r2SCAN with HSE06 band edges + a polaron self-interaction correction gives a substitutional magnesium impurity at the silicon site (Mg(Si)) in Si2CN4 (space group Aea2) (remark: the host's gap may be too narrow) a (2-/-) defect level above the top of the valence band of 2.34 eV and a (2-/-) defect level below the bottom of the conduction band of 3.43 eV.
DD-RSH-CAM predicts that an interstitial tungsten atom (W(i)) in monoclinic Ga2O3 (remark: a lower state may be missing; spin-orbit coupling matters here, and is left out; less sure for a partly filled d or f shell; an unsure finite-size correction; the host's gap may be too wide; this method missed its lab check) has a (5+/6+) defect level above the top of the valence band of 2.27 eV and a (5+/6+) defect level below the bottom of the conduction band of 3.48 eV.
DD-r2SCAN gives a substitutional oxygen impurity at the nitrogen site (O(N)) in AlN (charge-state-specific ground-state geometry) (remark: not checked against measurements) a (-/+) defect level above the top of the valence band of 5.80 eV, a pressure coefficient of the energy separation from the VBM up to the (+1/-1) level of 19 meV/GPa and a d(EC − ET)/dp, +1/-1 level of 25 meV/GPa.
HSE06 predicts that an interstitial chromium atom (Cr(i)) in ordered Hf0.5Zr0.5O2 (space group Cmmm) (remark: a lower state may be missing; less sure for a partly filled d or f shell; the host's gap may be too narrow; this method missed its lab check) has a (0/+) defect level above the top of the valence band of 5.16 eV and a (0/+) defect level below the bottom of the conduction band of 0.16 eV.
HSE06 gives an interstitial gold atom (Au(i)) in B-Ta2O5 (remark: a lower state may be missing; spin-orbit coupling matters here, and is left out; less sure for a partly filled d or f shell; an unsure finite-size correction; the host's gap is unsure; this method missed its lab check) a (3+/5+) defect level above the top of the valence band of 1.18 eV and a (3+/5+) defect level below the bottom of the conduction band of 3.58 eV.
r2SCAN with HSE06 band edges + a hydrogenic model with r2SCAN's band mass predicts that a substitutional gadolinium impurity at the zinc site (Gd(Zn)) in ZnInGaO4 (space group R3m) (remark: the host's gap may be too narrow; this method missed its lab check; 4f levels left out) has a (0/+) defect level above the top of the valence band of 3.00 eV and a (0/+) defect level below the bottom of the conduction band of 0.03 eV.
dielectric-dependent range-separated hybrid r2SCAN predicts that Cr-for-W substitution in a freestanding 2H-phase WSe2 monolayer (remark: a charge is only barely stable; such values missed their lab check) has a (0/+) defect level above the top of the valence band of 0.09 eV, a (0/+) defect level below the bottom of the conduction band of 2.49 eV and an ε(+1/0) vs. vacuum of -5.68 eV.
HISS gives a vacancy of Si in HfSiO4 (space group I41/amd) (net spin 4 μB at charge +2 and 3 μB at charge +1, in a metastable form at charge +1) (remark: the same atoms are lower as another defect; this method missed its lab check) a (+/2+) defect level above the top of the valence band of 1.16 eV and a (+/2+) defect level below the bottom of the conduction band of 7.05 eV.
DD-r2SCAN predicts that interstitial H in C (space group Fd-3m) (net spin 0 μB at charge +1 and 1 μB at charge 0) has a (0/+) defect level above the top of the valence band of 1.55 eV and a (0/+) defect level below the bottom of the conduction band of 4.04 eV.
rev-vdW-DF2 gives substitutional As on the S site in freestanding 1T-HfS2 monolayer (remark: such values missed their lab check) a (+/2+) defect level above the top of the valence band of -0.03 eV, a (+/2+) defect level below the bottom of the conduction band of 1.25 eV, an ε(+2/+1) vs. vacuum of -6.55 eV, a (0/+) defect level above the top of the valence band of 0.24 eV, a (0/+) defect level below the bottom of the conduction band of 0.98 eV and an ε(+1/0) vs. vacuum of -6.28 eV.
r2SCAN+rVV10 on r2SCAN geometries predicts that an extra Al atom in amorphous SiO2 of low density (mean over cells' lowest sites) (remark: not checked against measurements; the glass is a bond-switching model; charge or spin leaves the guest in some cells) has a (+/2+) defect level above the top of the valence band of 1.42 eV.
G₀W₀@r2SCAN + r2SCAN relaxation energies gives a substitutional arsenic impurity at the oxygen site (As(O)) in ZrO2 (space group Pca2_1) (at the 4a Wyckoff position with 3 Zr + 1 O neighbours, average distance 2.23 Å) (remark: an unsure finite-size correction; the host's gap may be too narrow; not converged with the cell's size; not checked against measurements) a (3+/5+) defect level above the top of the valence band of 2.30 eV.
rev-vdW-DF2 gives N on Te's site beside a vacancy of Te in the same plane in free-standing monolayer 2H-MoTe2 (remark: such values missed their lab check) a (2-/-) defect level above the top of the valence band of 1.70 eV, a (2-/-) defect level below the bottom of the conduction band of -0.59 eV and an ε(-1/-2) vs. vacuum of -3.38 eV.
HSE06 predicts that Sb on B's site beside a vacancy of N in free-standing monolayer h-BN (remark: such values missed their lab check) has a (0/+) defect level above the top of the valence band of 1.61 eV, an ε(+1/0) vs. vacuum of -4.96 eV, a (-/0) defect level above the top of the valence band of 3.68 eV and an ε(0/-1) vs. vacuum of -2.89 eV.
r2SCAN gives interstitial Co in 4H-SiC (space group P63mc) (net spin 2 μB at charge +1 and 1 μB at charge 0, in a metastable form at charge +1) (remark: one charge is never the lowest (negative U); this method missed its lab check) a (0/+) defect level above the top of the valence band of 0.97 eV and a (0/+) defect level below the bottom of the conduction band of 1.64 eV.
HSE06 gives a substitutional nitrogen impurity (N_O) in an amorphous oxide of Ga and Zn in the atomic ratio 1:2 (on the site of a host O formerly bound to Zn (1.96 Å), Zn (1.97 Å), Zn (1.99 Å) and Zn (2.00 Å)) (remark: a learned potential made the glass; not checked against measurements, and a related check on crystals missed; one site in one model) a (-/+) defect level above the top of the valence band of 1.41 eV.